cubic SiC (3C, F-43m) with 3.12% of the silicon atoms replaced by vanadium (1.5×10²¹ cm⁻³), periodic array of neutral dopants, at the undoped r2SCAN lattice, site symmetry -42m, no spin-orbit coupling; LAK on r2SCAN geometries (remark: not checked against measurements; another form is close in energy, and other methods may prefer it); VBM shift upon doping, with host-core alignment -0.112 eV; fraction of spectral weight preserved at the valence band edge 94 %; fraction of the valence band edge state on vanadium 2.6 %; energy of the minority-spin valence band edge relative to the majority-spin edge 0.008 eV; dopant-induced CB edge shift (host-core reference) -0.035 eV; conduction-band-edge spectral weight after doping 88 %
PtAl2 in Fm-3m, cubic, vacancy-mediated migration of K, on Al's site, paired with a vacancy of Al; r2SCAN (remark: not checked against measurements; the host rearranges differently round the pair and the lone vacancy); binding energy of the solute–vacancy pair (positive values mean binding) 1.59 eV